First-principles data

clean distorted cubic-phase TaN(100), reaction Hf(NMe2)4 → C8H23HfN4* + H* (by C-H scission, on the surface's metal atoms; Hf(NMe2)4 = tetrakis(dimethylamido)hafnium), surface cell area 1.54 nm², p = 10 Pa by transition-state theory on r²SCAN+rVV10 (remark: this method missed its lab check on sticking probabilities; a structure isn't fully relaxed; includes a rearrangement of the surface; the ideal slab's distortion is peculiar to this cell) => Arrhenius activation energy referenced to the adsorbed state at 250 °C 0.81 eV, log10 of the pre-exponential factor for the reaction from the adsorbed state in s⁻¹ at 250 °C 11.3, log10 of the surface reaction rate constant relative to the adsorbed state, k in s⁻¹, T = 250 °C 3.5
bare Cu(110) slab, reaction RuO4 → RuO3* + O*, cell footprint 1.08 nm² by r²SCAN+rVV10 (remark: this method missed its lab check on barriers) => barrier height measured from the adsorbed state 0.71 eV, TS energy relative to separated reactants -4.24 eV
TiN(100) (clean surface), reaction C8H17S* → C8H16 + SH* at a full inhibitor layer of 1-octanethiol (bound by OctSH → C8H17S* + ½ H2; 5.6 per nm²), cell footprint 1.78 nm² by transition-state theory on optB88-vdW//r²SCAN+rVV10 (remark: r2SCAN+rVV10 missed its lab check on layers' densities and losses; with estimated vibrations) => base-10 logarithm of the forward rate constant in s⁻¹ at 250 °C -14.4
Si(100)-(2×1), with one OH and one H on each dimer, and every OH on the same side of the row, reaction Ru(tmm)(CO)3 → Ru(tmm)(CO)2* + CO (Ru(tmm)(CO)3 = tricarbonyl(trimethylenemethane)ruthenium) at a full inhibitor layer of (dimethylamino)trimethylsilane (bound by SiMe3(NMe2) + H* → SiC3H9* + C2H7N; 3.4 per nm²), less one molecule per cell,, 1.18 nm² cell by HSE06-D3(BJ)//r²SCAN+rVV10 (remark: not checked against measurements) => energy change of reaction from isolated reactants to adsorbed products 1.11 eV, net reaction energy with reactants and products at infinite separation 1.13 eV